DFT results

compound  symmetry  theory  bulk resistivity times mean free path along the axis where the product is largest [×10⁻¹⁶ Ω m²]
Ti$_9$Ga$_2$Al  P4/mmm, No. 123  r²SCAN  16.5
BiHfSnO$_6$  P4$_2$nm, No. 102  r²SCAN  674
RhPtSn$_2$  P$\bar{3}$m1, No. 164  r²SCAN  16.5
Y$_4$In$_2$CN  P$\bar{3}$m1, No. 164  r²SCAN  484
Ca$_2$Au$_4$Zn$_3$Sn  P$\bar{4}$m2, No. 115  r²SCAN  27.8
AgSF  P$\bar{1}$, No. 2  r²SCAN  746
VCo$_6$Ga$_5$  Cmmm, No. 65  r²SCAN  30.0
PdCuSn$_2$  P2$_1$/m, No. 11  r²SCAN  17.1
Ca3YIn4  P4/mmm  r²SCAN  16.8
Sr$_3$Mn$_2$AlO$_9$  P$\bar{3}$m1, No. 164  r²SCAN+U  250
CaLaPt  P4/mmm, No. 123  r²SCAN  34.2
Au8Al2Sn  C2/m  r²SCAN  15.4
Mg$_2$Zn$_{16}$Ga  R3m, No. 160  r²SCAN  14.4
La$_2$Pd$_3$Ge$_2$  C2/m, No. 12  r²SCAN  43.8
HfTi$_2$P  Cmcm, No. 63  r²SCAN  28.2
Sc$_3$NiIn$_5$  P$\bar{6}$2m, No. 189  r²SCAN  36.8
ordered CuTe$_{0.5}$Se$_{0.5}$  R3m, No. 160  r²SCAN  11.7
La$_2$YMgO  P4/mmm, No. 123  r²SCAN+rVV10  14.6
Fe$_2$VGa  P4/mmm, No. 123  r²SCAN  68.1
Mg$_2$GaSn$_3$  P4/mmm, No. 123  r²SCAN  8.28
LaRhIrP$_2$  P4/nmm, No. 129  r²SCAN  35.0
La$_3$Pt$_4$In$_2$Ge$_2$  P$\bar{3}$m1, No. 164  r²SCAN  188
HfFe2Si2  Pbcm  r²SCAN  48.0
Nb$_4$In$_2$CN  P$\bar{3}$m1, No. 164  r²SCAN  30.7